## cuprostibite (dicopper antimonide), (001) surface, film thickness 6.1 Å
MACE-MPA-0 (machine-learned potential) results
E_surf: 0.35 J/m^2

## lautite (CuAsS), (100) surface, film thickness 16.9 Å
DFT (PBEsol) results
E_surf: 0.49 J/m^2

## In3AsSb2 (space group P3m1), (11-20) surface, 4.5 Å film
SevenNet-0 (machine-learned potential) results
E_surf: 0.28 J/m^2

## (010) orthorhombic ordered ZnS0.5Se0.5 surface (space group Pmc2_1), film thickness 13.7 Å
Stillinger-Weber (force field) results
E_surf: 0.86 J/m^2

## InGaPSb (space group R3m), (11-20) surface, 6.4 Å film
DFT (PBE) results
E_surf: 0.33 J/m^2

## (11-20) alpha-germanium(II) telluride surface, film thickness 12.5 Å
DFT-LDA results
remark: doubtful: it includes the strain energy of another functional's geometry
E_surf: 0.49 J/m^2

## (11-20) trigonal intermetallic Co2Pd surface (space group P-3m1), film thickness 5.3 Å
MACE-MPA-0 (machine-learned potential) results
E_surf: 1.81 J/m^2

## (110) zinc-blende aluminum monophosphide surface, film thickness 3.9 Å
r2SCAN meta-GGA results
remark: doubtful: it includes the strain energy of another functional's geometry
E_surf: 0.83 J/m^2

## (001) tetragonal lithium nitride hydride surface (space group I4_1/a), film thickness 9.8 Å
r2SCAN meta-GGA results
E_surf: 0.88 J/m^2

## BaCaGa4P4 (space group P-3m1), (11-20) surface, 5.9 Å film
PET-MAD-S 1.6 (machine-learned potential) results
E_surf: 0.86 J/m^2

## (0001) layered hexagonal aluminium nitride surface, film thickness 14.6 Å
PET-OMat-S (machine-learned potential) results
E_surf: 0.75 J/m^2

## Pt (space group Fm-3m), (001) surface, 9.9 Å film
DFT-LDA results
remark: doubtful: it includes the strain energy of another functional's geometry
E_surf: 2.47 J/m^2
observed: Pt (Fm-3m): mean surface energy 2.28 J/m² (polycrystal)

## (100) monoclinic ordered PbSe0.75Te0.25 surface (space group C2/m), film thickness 14.3 Å
revPBE results
remark: doubtful: it includes the strain energy of another functional's geometry
E_surf: 0.31 J/m^2

## (110) tetragonal Ti2ZrCN2 surface (space group I4mm), film thickness 4.4 Å
r2SCAN meta-GGA results
E_surf: 1.64 J/m^2

## (110) tetragonal ordered CsBr0.5I0.5 surface (space group P4/mmm), film thickness 15.5 Å
r2SCAN meta-GGA results
E_surf: 0.15 J/m^2

## orthorhombic tungsten iridium oxide (WIrO4) (space group Cmmm), (100) surface, film thickness 9.9 Å
PET-MAD-S 1.6 (machine-learned potential) results
E_surf: 2.13 J/m^2

## (010) orthorhombic ordered Zr0.5Ti0.5Si2 surface (space group Amm2), film thickness 5.4 Å
DFT (PBEsol) results
E_surf: 2.24 J/m^2

## NiAuSn2 (space group P-3m1), (11-20) surface, 4.2 Å film
PET-OMat-S (machine-learned potential) results
E_surf: 0.68 J/m^2

## (11-20) trigonal Hf2TiCN2 surface (space group P3m1), film thickness 4.7 Å
DFT (PBEsol) results
E_surf: 3.47 J/m^2

## hexagonal tantalum lead selenide (TaPbSe2) (space group P-6m2), (11-20) surface, film thickness 7.0 Å
DFT-LDA results
remark: doubtful: it includes the strain energy of another functional's geometry
E_surf: 1.01 J/m^2

## (100) tetragonal yttrium oxytelluride surface (space group I4/mmm), film thickness 3.9 Å
SevenNet-0 (machine-learned potential) results
E_surf: 0.68 J/m^2

## (0001) hexagonal intermetallic WRh3 surface (space group P6_3/mmc), film thickness 6.5 Å
DFT (PBEsol) results
E_surf: 2.78 J/m^2

## (10-11) ilmenite cadmium metatitanate surface (space group R-3), film thickness 17.3 Å
revPBE results
remark: doubtful: it includes the strain energy of another functional's geometry
E_surf: 0.88 J/m^2

## w-BN (space group P63mc), (11-20) surface, 10.2 Å film
CHGNet 0.3.0 (machine-learned potential) results
E_surf: 1.23 J/m^2

## trigonal cobalt nickel silicide (Co2NiSi6) (space group P-3m1), (11-20) surface, film thickness 3.8 Å
PET-OMat-S (machine-learned potential) results
E_surf: 1.50 J/m^2

## (010) orthorhombic lanthanum orthotantalate surface, film thickness 22.0 Å
DFT (PBEsol) results
E_surf: 0.76 J/m^2

## trigonal calcium aluminum silicide (CaAl2Si2) (space group P-3m1), (11-20) surface, film thickness 8.3 Å
DFT (PBEsol) results
E_surf: 0.99 J/m^2

## (010) orthorhombic ferric niobate surface (space group Cmmm), film thickness 10.1 Å
SevenNet-0 (machine-learned potential) results
remark: not the ground state
E_surf: 0.38 J/m^2

## VMoCo2Si2 (space group Pmn21), (100) surface, 3.5 Å film
DFT (PBEsol) results
E_surf: 2.95 J/m^2

## (001) rutile-type magnesium difluoride surface, film thickness 7.7 Å
SevenNet-0 (machine-learned potential) results
E_surf: 1.01 J/m^2

## Na2HgO2 (space group I4/mmm), (110) surface, 4.9 Å film
MACE-MPA-0 (machine-learned potential) results
E_surf: 0.23 J/m^2

## (110) tetragonal ordered PbS0.5Se0.5 surface (space group P4mm), film thickness 18.4 Å
DFT-LDA results
remark: doubtful: it includes the strain energy of another functional's geometry
E_surf: 0.29 J/m^2